First-principles data

PBE+D3 run on InP, (110) film, about 8 Å thick finished: conduction band minimum below the vacuum level = 4.0 eV
DFT (r2SCAN) run on Sn2ZnO3 (C2/m, #12), (100) facet, 8.9-Å-thick slab finished: conduction band minimum below the vacuum level = 2.9 eV